First-principles data

## S vacancy near the interface of amorphous SiO2 on single-layer MoS2, 1.5 Å into the monolayer MoS2 from interface 1, total charge 0, reaction: the S vacancy + H2 → 2 H on its cations
r2SCAN+rVV10 results
remark: one path at one site in one model; a lower spin state wasn't relaxed; not checked against measurements
energy at the top of the minimum-energy path relative to the unreacted neutral site and isolated H2: 0.67 eV

## near-interface oxygen vacancy in a-HfO2/a-InGaZnO4, 0.5 Å into the amorphous InGaZnO4 from interface 2, total charge 0, reaction: the O vacancy + H2 → 2 H on its cations
r2SCAN+rVV10 results
remark: one path at one site in one model; the H2 is bound to the site; not checked against measurements
energy at the top of the minimum-energy path relative to the unreacted neutral site and isolated H2: 1.06 eV
relative energy of the final state (zero: separated neutral site and H2 gas molecule): 0.45 eV

## non-defect Hf-O bond near the interface of a-InGaZn4O7 covered by a-HfO2, 0.9 Å into the amorphous HfO2 from interface 1, total charge 0, reaction: Hf-O + H2 → Hf-H + H-O
r2SCAN+rVV10 results
remark: one path at one site in one model; not checked against measurements
energy at the top of the minimum-energy path relative to the unreacted neutral site and isolated H2: 1.16 eV
relative energy of the final state (zero: separated neutral site and H2 gas molecule): 0.34 eV

## defect-free Si-O bonding site near the interface of an a-SiO2 film on a-InGaZnO4 (model 2), 2.1 Å into the amorphous SiO2 from interface 1, total charge 0, reaction: Si-O + H2 → Si-H + H-O
RPBE results
remark: one path at one site in one model; may include a change elsewhere in the stack; not checked against measurements
energy at the top of the minimum-energy path relative to the unreacted neutral site and isolated H2: 2.78 eV
relative energy of the final state (zero: separated neutral site and H2 gas molecule): 1.81 eV

## non-defect Ga-O bond near the interface of a-InGaZnO4 covered by a-Al2O3, 2.3 Å into the amorphous InGaZnO4 from interface 1, total charge 0, reaction: among the atoms of Ga-O + H2, a step that breaks Ga-O, In-O, In-O, In-O, Zn-O, Zn-O, Zn-O, O-Al and H-H and forms In-O, In-O, Zn-O, Zn-H, Zn-O, O-H and O-Al
HSE06 results
remark: one path at one site in one model; a more direct path may be much lower; may include a change elsewhere in the stack; not checked against measurements
energy at the top of the minimum-energy path relative to the unreacted neutral site and isolated H2: 1.56 eV

## non-defect Ga-O bond near the interface of a-InGa3Zn2O8 covered by a-HfO2, 1.6 Å into the amorphous InGa3Zn2O8 from interface 2, total charge 0, reaction: among the atoms of Ga-O + H2, a step that breaks Ga-O, In-O, In-O, Hf-O, Hf-H and H-H and forms In-H, O-Hf and O-H
HSE06 results
remark: one path at one site in one model; a more direct path may be much lower; not checked against measurements
energy at the top of the minimum-energy path relative to the unreacted neutral site and isolated H2: 1.99 eV

## V_O near the interface of an amorphous Al2O3 layer on bixbyite In2O3(001), 7.3 Å into the bixbyite In2O3 from interface 1, total charge 0, reaction: the O vacancy + H2 → 2 H on its cations
RPBE results
remark: one path at one site in one model; an end point may not be fully relaxed; may include a change elsewhere in the stack; not checked against measurements
energy at the top of the minimum-energy path relative to the unreacted neutral site and isolated H2: 2.34 eV
relative energy of the final state (zero: separated neutral site and H2 gas molecule): 1.20 eV

## regular Si-O bond near the interface of SiO2 on Si0.5Ge0.5(001) strained to Si, 0.6 Å into the Si0.5Ge0.5 from interface 1, total charge 0, reaction: Si-O + H2 → Si-H + H-O
RPBE results
remark: one path at one site in one model; not checked against measurements
energy at the top of the minimum-energy path relative to the unreacted neutral site and isolated H2: 2.77 eV
relative energy of the final state (zero: separated neutral site and H2 gas molecule): 2.16 eV

## non-defect Zn-O bond near the interface of a-InGa3Zn2O8 covered by a-Al2O3, 0.5 Å into the amorphous InGa3Zn2O8 from interface 2, total charge 0, reaction: Zn-O + H2 → Zn-H + H-O
r2SCAN+rVV10 results
remark: one path at one site in one model; the H2 is bound to the site; not checked against measurements
energy at the top of the minimum-energy path relative to the unreacted neutral site and isolated H2: 1.05 eV
relative energy of the final state (zero: separated neutral site and H2 gas molecule): 0.89 eV

## non-defect Al-O bond near the interface of a-InGaZn4O7 covered by a-Al2O3, 1.3 Å into the amorphous Al2O3 from interface 2, total charge 0, reaction: Al-O + H2 → Al-H + H-O
RPBE results
remark: one path at one site in one model; more than one step, with one saddle converged; not checked against measurements
energy at the top of the minimum-energy path relative to the unreacted neutral site and isolated H2: 3.53 eV

## an O vacancy near the interface of monoclinic HfO2(001) on amorphous SiO2, 2.5 Å into the monoclinic HfO2 from interface 1, total charge 0, reaction: among the atoms of the O vacancy + H2, a step that breaks Hf-H and forms Hf-H and Hf-H
r2SCAN+rVV10 results
remark: one path at one site in one model; a more direct path may be much lower; a doubtful saddle; no saddle lies above both ends; not checked against measurements
energy at the top of the minimum-energy path relative to the unreacted neutral site and isolated H2: 0.10 eV